DFT results

Calculations on an O atom (bonded to 3 Al at 1.71 to 1.84 Å; 2.3 Å from the defect's centre; 2.8 Å into the amorphous Al2O3 from the interface) at an O vacancy (charge +2; 2.6 Å into the amorphous Al2O3 from the interface) in a stack of amorphous Al2O3 on amorphous SiO2 with r²SCAN ΔSCF on HSE06 geometries (remark: atoms' shifts narrowly missed their lab check; one small model of the interface; not converged with the cell's size) yield an O 1s binding energy shift relative to the average inside the defect-free amorphous Al2O3 of 2.90 eV.
With PBEsol ΔSCF on HSE06 geometries, we obtain for an O atom (bonded to 3 Hf at 1.97 to 2.26 Å; 5.0 Å from the defect's centre; 2.0 Å into the monoclinic HfO2 from the interface) at a regular Si atom (as a self-trapping site) (charge -2; 1.4 Å into the amorphous SiO2 from the interface) in a stack of monoclinic HfO2(001) film on an amorphous SiO2 substrate (remark: atoms' shifts narrowly missed their lab check; one small model of the interface; atoms move off their sites) an O 1s BE shift vs. the same atom without the defect of -1.63 eV, an initial-state O 1s binding energy shift relative to the same atom in the defect-free structure of -0.98 eV and a final-state (screening) contribution to the O 1s binding energy shift relative to the same atom in the defect-free structure of -0.65 eV.
Calculations on an O atom (bonded to 2 Hf at 2.01 to 2.18 Å and 1 Ta at 2.03 Å; 2.2 Å from the defect's centre; 2.1 Å into the amorphous HfO2 from the electrode's outer plane) at interstitial H (1.8 Å into the amorphous HfO2 from the electrode's outer plane) in a stack of metal-insulator-metal stack (amorphous HfO2, TaN(001) electrodes, O excess of 4.8 atoms/nm²) with LAK ΔSCF on r²SCAN geometries (remark: atoms' shifts narrowly missed their lab check; one small model of the interface; the stack has a lower, rebuilt form) yield an O 1s BE shift vs. the same atom without the defect of -0.34 eV.
With HSE06 ΔSCF, we obtain for an O atom (bonded to 1 H at 0.98 Å and 2 Hf at 2.17 to 2.26 Å; bonded to the added H; 2.1 Å into the amorphous HfO2 from the interface) at interstitial H (charge +1; 1.9 Å into the amorphous HfO2 from the interface) in a stack of amorphous HfO2 on amorphous Al2O3 (remark: atoms' shifts narrowly missed their lab check; one small model of the interface; includes a wider rearrangement of the stack) an O 1s BE shift vs. the same atom without the defect of 1.69 eV.
With HSE06 ΔSCF on r²SCAN geometries, we obtain for an O atom (neighbours Ga at 1.85 Å (which has 5 O), Ga at 1.96 Å (5 O), In at 2.08 Å (5 O)) in non-crystalline In-Ga oxide of metal composition In:Ga = 2:1 (non-defective cell, melt-quench realization 5) (remark: not checked against measurements; a learned potential made the glass) an oxygen 1s core-level binding energy minus its mean value in the film without defects of 0.14 eV.
Calculations on an O atom (neighbours Ga at 1.83 Å (which has 4 O), Ga at 1.87 Å (4 O), Zn at 1.93 Å (3 O); 2.88 Å from the defect) at an O vacancy holding two H (charge 0; as two H on metals; the missing O was bonded to 2 Ga and 1 Zn; nearest metals Ga at 1.8 Å, Ga at 2.1 Å, Zn at 2.1 Å, Ga at 3.5 Å and Zn at 3.7 Å) in non-crystalline Ga-Zn oxide of metal composition Ga:Zn = 1:1 with LAK ΔSCF on r²SCAN geometries (remark: not checked against measurements; a learned potential made the glass) yield an oxygen 1s core-level binding energy minus its mean value in the film without defects of 0.45 eV.
With LAK ΔSCF on r²SCAN geometries, we obtain for an O atom (of a hydroxyl; neighbours In at 2.14 Å (which has 5 O), In at 2.24 Å (6 O); H at 0.992 Å; 0.99 Å from the defect) at two interstitial H from a split H2 (charge 0; as one H on metal and a hydroxyl; the metals nearest to either H are Zn at 1.6 Å, Zn at 1.7 Å, In at 2.6 Å, Zn at 2.6 Å and In at 2.6 Å) in non-crystalline In-Zn oxide of metal composition In:Zn = 2:1 (remark: a learned potential made the glass) an oxygen 1s core-level binding energy minus its mean value in the film without defects of 1.32 eV.
With r²SCAN ΔSCF, we obtain for an O atom (of a hydroxyl; neighbours Ga at 1.89 Å (which has 4 O), Ga at 1.90 Å (4 O); H at 1.018 Å; 1.02 Å from the defect) at interstitial H (charge +1; as a hydroxyl; nearest metals Ga at 2.3 Å, Ga at 2.5 Å, Ga at 2.6 Å, Ga at 3.0 Å and Ga at 3.2 Å) in non-crystalline In-Ga oxide of metal composition In:Ga = 1:5 (remark: a learned potential made the glass; without the cell's charged background, about 0.2 eV higher per unit of positive charge) an oxygen 1s core-level binding energy minus its mean value in the film without defects of 1.36 eV.
With PBEsol ΔSCF on HSE06 geometries, we obtain for an O atom (bonded to 2 Si at 1.57 to 1.59 Å with an angle of 161°; 2.3 Å from the defect's centre; 0.2 Å into the amorphous HfO2 from the SiO2/HfO2 interface nearest the channel's lower face) at interstitial H (charge -1; 0.3 Å into the amorphous HfO2 from the SiO2/HfO2 interface nearest the channel's lower face) in a stack of film of HfO2 on SiO2-covered Si(110) (remark: atoms' shifts narrowly missed their lab check; one small model of the interface) an O 1s BE shift vs. the same atom without the defect of -0.81 eV, an initial-state O 1s binding energy shift relative to the same atom in the defect-free structure of -0.91 eV and a final-state (screening) contribution to the O 1s binding energy shift relative to the same atom in the defect-free structure of 0.10 eV.
Calculations on an O atom (neighbours Zn at 1.95 Å (which has 4 O), In at 2.13 Å (5 O), In at 2.16 Å (5 O), In at 2.17 Å (6 O); 2.59 Å from the defect) at an O vacancy (charge 0; the missing O was bonded to 4 In; nearest metals In at 2.0 Å, In at 2.1 Å, In at 2.2 Å, In at 2.6 Å and Ga at 3.5 Å) in amorphous mixed oxide of indium, gallium and zinc in the atomic proportions 3:1:2 with LAK ΔSCF on r²SCAN geometries (remark: not checked against measurements; a learned potential made the glass; includes a lasting rearrangement of the glass) yield an oxygen 1s core-level binding energy minus its mean value in the film without defects of 0.01 eV.
Calculations on an O atom (bonded to 4 Hf at 2.05 to 2.80 Å; 3.6 Å from the defect's centre; 3.4 Å into the amorphous HfO2 from the interface) at an O vacancy with added 2 F (charge 0; 0.2 Å into the amorphous HfO2 from the interface) in a stack of bilayer of a-HfO2 on top of a-InGa3Zn2O8 with r²SCAN ΔSCF on HSE06 geometries (remark: atoms' shifts narrowly missed their lab check; one small model of the interface; includes a wider rearrangement of the stack; a lower structure may be missing) yield an O 1s binding energy shift relative to the average inside the defect-free amorphous HfO2 of -0.40 eV.
Calculations on an O atom (neighbours Zn at 2.10 Å (which has 5 O), In at 2.19 Å (5 O), In at 2.21 Å (5 O), In at 2.48 Å (6 O), In at 2.53 Å (6 O)) in amorphous mixed oxide of indium, gallium and zinc in the atomic proportions 2:1:3 (non-defective cell, melt-quench realization 7) with r²SCAN ΔSCF (remark: not checked against measurements; a learned potential made the glass) yield an oxygen 1s core-level binding energy minus its mean value in the film without defects of -0.11 eV.